[r2SCAN with HSE06 band edges] Pt5Ga3/InP(110) (remark: this method failed its lab check): φBn = 0.29 eV, φBp = 1.04 eV
[r2SCAN] LaOs2/β-Ga2O3(100): specific interfacial energy = -3.44 J/m²
[r2SCAN+rVV10 with HSE06 band edges] trigonal SrZn2As2(0001) covered by cubic Ir(111) (remark: this method failed a lab check: a barrier's change between two metals on one substrate): φBn = 0.41 eV, φBp = 0.68 eV
[r2SCAN] Ni2B/InGaP2(001): specific interfacial energy = 0.85 J/m²